Calculated properties

| compound | symmetry | case | method | remark | result |
|---|---|---|---|---|---|
| Sr2Ag4BiSb3 | P-4m2 | - | DFT-r2SCAN | - | DOS within ~0.4 eV of EF 0.248 states/eV per atom |
| Pt5AgSi | P4/mmm | Al(Si) center, 1 out of 4 | DFT-HSE06 | - | DOS within ~0.4 eV of EF 0.543 states/eV per atom |
| Ti5TaAl2C4 | P-3m1 | neutral V(Ti) center (site 3 of 3), cell size N_atoms = 48 | r2SCAN+SOC | - | DOS within ~0.4 eV of EF 0.353 states/eV per atom |
| Ir3InB | Pm-3m | neutral V(In) center, cell size N_atoms = 40 | DFT-PBEsol | - | DOS within ~0.4 eV of EF 0.444 states/eV per atom |
| NbSn4S6Se4 | P3m1 | P(Se) center (site 3 of 4), 1 out of 12 | HISS | - | DOS within ~0.4 eV of EF 0.191 states/eV per atom |
| MoPd12Sn3 | P4/mmm | Pb(Sn) center (site 1 of 2), 1 out of 6 | r2SCAN+rVV10 | - | DOS within ~0.4 eV of EF 0.414 states/eV per atom; spin polarization near EF 28.78 %; net spin magnetisation per cell 2.451 μ_B; largest atomic spin magnetic moment 1.121 μ_B |
| ordered NbMoS3.5Se0.5 | Pm | - | HSE06+D3(BJ) | - | DOS within ~0.4 eV of EF 0.350 states/eV per atom |
| Ag2Zn8Ga | C2/m | - | DFT-HSE06 | - | DOS within ~0.4 eV of EF 0.242 states/eV per atom |
| Mn3AlB4 | Pmmm | - | DFT-r2SCAN | - | DOS within ~0.4 eV of EF 0.515 states/eV per atom; spin polarization near EF 0.39 % |
| In3Se4 | R-3m | Be(In) center (3-fold site), 1 out of 12 | r2SCAN+D3(BJ) | - | DOS within ~0.4 eV of EF 0.162 states/eV per atom |
| Pt6PdNi8 | C2/m | neutral Ni(Pt) center (site 1 of 2), cell size N_atoms = 30 | HISS | doubtful: the cells may be in different spin or electronic states, so their differences needn't come from the stated change | DOS within ~0.4 eV of EF 0.280 states/eV per atom; spin polarization near EF -22.33 %; net spin magnetisation per cell 22.68 μ_B; largest atomic spin magnetic moment 1.455 μ_B |
| YOs3B2 | P6/mmm | - | DFT-r2SCAN | - | DOS within ~0.4 eV of EF 0.575 states/eV per atom |
| Ta2V3Ni | R-3m | Mo substituting for Ta, 1 in 8 | DFT (LDA) | - | DOS within ~0.4 eV of EF 1.145 states/eV per atom |
| W3VS7Se | P3m1 | - | DFT (LDA) | - | DOS within ~0.4 eV of EF 0.240 states/eV per atom; largest atomic spin magnetic moment 0.012 μ_B |
| GeBiSbTe4 | P2 | - | DFT-PBEsol | - | DOS within ~0.4 eV of EF 0.310 states/eV per atom |
| CaFeCoC2 | I-4m2 | Cd(Ca) center, 1 out of 5 | DFT-HSE06 | - | DOS within ~0.4 eV of EF 0.212 states/eV per atom |
| BaPtGaSn2 | I4mm | K substituting for Ba, 1 in 5 | LDA+U | - | DOS within ~0.4 eV of EF 0.398 states/eV per atom |
| tantalum(IV) sulfide | R-3m | - | HSE06+D3(BJ) | - | DOS within ~0.4 eV of EF 0.342 states/eV per atom |
| Zr4NbC4 | I4/m | Ti(Zr) center, 1 out of 16 | DFT-PBEsol | - | DOS within ~0.4 eV of EF 0.411 states/eV per atom |
| AgGaSn2 | P4/mmm | - | HISS | - | DOS within ~0.4 eV of EF 0.311 states/eV per atom |
| Sc3PTe | P2_1/m | Br(Te) center, 1 out of 6 | DFT-HSE06 | - | DOS within ~0.4 eV of EF 0.557 states/eV per atom |
| Fe6CoNi3 | P4mm | - | WC | - | DOS within ~0.4 eV of EF 0.915 states/eV per atom; spin polarization near EF -45.42 %; largest atomic spin magnetic moment 2.639 μ_B |
| TaV5C6 | C2/m | - | HSEsol | - | DOS within ~0.4 eV of EF 0.402 states/eV per atom |
| MgNiZn11 | P-1 | neutral O interstitial, 26-atom cell | MS-B86bl | - | DOS within ~0.4 eV of EF 0.279 states/eV per atom |
| YCu2O4 | I41/a | - | DFT-r2SCAN | - | DOS within ~0.4 eV of EF 0.235 states/eV per atom; spin polarization near EF 86.62 %; largest atomic spin magnetic moment 0.322 μ_B |
| Hf6NiSi2 | P-62m | Al(Si) center, 1 out of 6 | DFT-PBEsol | - | DOS within ~0.4 eV of EF 0.858 states/eV per atom |
| LaIr3Zn2 | P6/mmm | neutral Zn(i) center, cell size N_atoms = 36 | N12 | - | DOS within ~0.4 eV of EF 0.748 states/eV per atom |
| In3GaPSb3 | R3m | Se substituting for P, 1 in 4 | mBEEF | - | DOS within ~0.4 eV of EF 0.120 states/eV per atom |
| W2TiMoS8 | P3m1 | V substituting for Mo, 1 in 4 | BEEF-vdW | - | DOS within ~0.4 eV of EF 0.212 states/eV per atom |
| ZrAgCu | P-6m2 | Nb substituting for Zr, 1 in 12 | DFT-HSE06 | - | DOS within ~0.4 eV of EF 0.500 states/eV per atom |
| NbMoAg2Al4 | Pmm2 | Au(Ag) center (next to 2 Ag, 6 Al, 2 Mo and 2 Nb), 1 out of 8 | optPBE-vdW | - | DOS within ~0.4 eV of EF 0.661 states/eV per atom |
| SrPt5 | P6/mmm | - | DFT (LDA) | - | DOS within ~0.4 eV of EF 0.713 states/eV per atom |